DFT results

transition-state theory on HSE06-D3(BJ)//r2SCAN+rVV10 run on amorphous SiO2 with 4.1 OH per nm², reaction O-[C4H12NSi]* + HfCpCl3 → O-Hf(C5H5)Cl2* + [C4H12NSi]Cl (HfCpCl3 = trichloro(cyclopentadienyl)hafnium) at a full inhibitor layer of bis(dimethylamino)dimethylsilane (bound by SiMe2(NMe2)2 + H* → SiC4H12N* + C2H7N; 2.1 per nm²), 1.45 nm² cell, gas at 10 Pa (remark: not checked against measurements; one patch of a glass that a learned potential made; the slab has a lower form; with estimated vibrations) finished: log10 of the first-order rate constant for reaction of the adsorbed species, in s⁻¹, at 250 °C = -12.3
rev-vdW-DF2 run on Cl* on Ir(100), Cl coverage 1.7 atoms/nm², lowest-energy site (remark: this method missed its lab check on pure metals; the real surface reconstructs, unlike this one) finished: adsorption energy (Cl taken from gaseous HCl minus ½ H2, negative if exothermic) = -1.26 eV
a mean-field microkinetic model on RPBE//rev-vdW-DF2 (worse than guessing on published processes) run on thermal ALD of IrAl on Al/Ir-terminated IrAl(110) from IrCp(CO)2, then AlCl3, then H2, doses: 10 Pa for 2 s then 100 Pa for 10 s then 100 Pa for 10 s, with 5 s purges (remark: this model missed its lab check; the model has no sink for the precursor's carbon, so any that stays limits growth; no growth of IrAl, with solid C favoured; that may be false, as this functional puts deposition too far uphill; not yet steady) finished: net growth per cycle of aluminum at a deposition temperature of 200 °C = -0.037 atoms/nm², net growth per cycle of iridium at a deposition temperature of 200 °C = 0.15 atoms/nm²
DFT (r2SCAN) run on an extra Ta atom in amorphous Ti42Si8N50, relaxed from the largest voids, mean over sites (remark: a learned potential made the glass) finished: Ta Bader charge at the local minimum = 1.83 e, Bader volume of Ta at its equilibrium site = 13.1 Å3, μ(Ta) at the equilibrium site = 0.0 Bohr magnetons, equilibrium distance between Ta and the closest atom = 2.04 Å
optB88-vdW//r2SCAN+rVV10 run on bare Ru(0001), reaction Hf(OtBu)4 → Hf(OtBu)3* + OtBu* (Hf(OtBu)4 = tetrakis(tert-butoxo)hafnium) at a full inhibitor layer of (dimethylamino)trimethylsilane (bound by SiMe3(NMe2) → SiC5H14N* + ½ H2; 1.9 per nm²), 1.57 nm² cell (remark: not checked against measurements; from a constrained structure, not a true saddle; the inhibitors move aside, over an unknown barrier) finished: transition-state level, with the zero of energy at the separated reactants = 2.14 eV, E_a from the adsorbed state = 2.93 eV, change in transition-state energy due to the inhibitor (inhibited − uninhibited, most favorable site on each) = 4.06 eV
r2SCAN+SOC + Boltzmann transport with a constant mean free path run on tetrapalladium sulfide (space group P-42_1c, #114), r2SCAN-optimized geometry (remark: the same calculation in r2SCAN missed its lab check; the mean Hall coefficient's sign depends on the scattering that is assumed) finished: ordinary low-field Hall coefficient R_H for B ∥ a at 295 K (negative for electrons) = 3.42 ×10⁻¹⁰ m³/C, 295 K low-field ordinary Hall coefficient (B along c, electrons negative, holes positive) = -0.628 ×10⁻¹⁰ m³/C, direction-averaged initial slope dρ_H/dB of the ordinary Hall resistivity at 295 K (negative if electron-like) = 2.07 ×10⁻¹⁰ m³/C
ωB97M-V//ωB97X-D3(BJ) run on the gas-phase reaction Si(OCH3)3(CH2CH2CH3) + cyclo[OSiH2OSiH2OSiH2] → Si(OCH3)2(CH2CH2CH3)(OSiH2OSiH2OSiH2OCH3), second reactant: a molecular model of a siloxane ring of three Si; surface modeled: silica finished: Eckart tunneling correction factor for the highest transition state at 100 °C = 1, Eckart tunneling correction factor for the highest transition state at 200 °C = 1, Eckart tunneling correction factor for the highest transition state at 300 °C = 1, Eckart tunneling correction factor for the highest transition state at 400 °C = 1
rev-vdW-DF2 run on AlH(CH3)2F on Al-terminated Al3Ti(110) finished: closest F(ads)–Al(surf) contact = 1.86 Å, closest H(ads)–Al(surf) contact = 1.73 Å, Al-C bond length of the adsorbed species = 1.96 Å, Al-F bond length of the adsorbed species = 1.83 Å, Al-H bond length of the adsorbed species = 1.73 Å